Compound  Space group  System  Method  Remark  Formation energy [eV per atom]
CsNa₂AsSe₄  I4̄2m  -  PBEsol  -  -0.71
KGe₆  Cmcm  -  PET-OMat-S (machine-learned potential)  -  -0.05
Zr₂MoGe₂  P4/mbm  -  r²SCAN  -  -0.75
Ge₂TiSe₂Te₂  C2/m  -  mBEEF  doubtful: it includes the strain energy of another functional's geometry  -0.28
In₂Al₂PSb₃  P4mm  -  HSE06  doubtful: it includes the strain energy of another functional's geometry  0.04
Ru₃Al₂Si  Cmmm  -  r²SCAN  -  -0.77
Y₅NbZn₆  Immm  -  r²SCAN  -  -0.28
FePtF6  P-31c  spins ferromagnetic  r²SCAN  -  -1.92